Rh$_{2}$AuSn$_{4}$ intermetallic in R$\bar{3}$m, (10$\bar{1}$1) face; r²SCAN; vacuum work function 4.4 eV
OsW23N48 in C222; r²SCAN; largest local moment 0.34 Bohr magnetons; magnetization 0.00 T; energy advantage of parallel spin alignment over the best alternative arrangement -25 meV per magnetic atom
cerium iron oxide Ce$_{2}$FeO$_{5}$ in Pnma; r²SCAN; shear modulus 55 GPa; Young's modulus E 147 GPa
vanadium chromium carbide V$_{3}$CrC in C2/m, (10$\bar{2}$) face, non-spin-polarized; r²SCAN; surface energy γ 3.0 J m⁻²